Calculated properties

Formula & Space group & System & Method & Result \\
\hline
hexagonal C12Li & #191 & atomically thin sheet, 2-layer slab & PBE+D3(BJ) & average nearest-neighbor distance 1.499 Å; thickness d from the bottommost to the topmost atom 10.70 Å; mean layer spacing 6.991 Å \\
monoclinic Ge3N8SiSn2 & #6 & - & GGA-PBE & volume 14 A^3/atom \\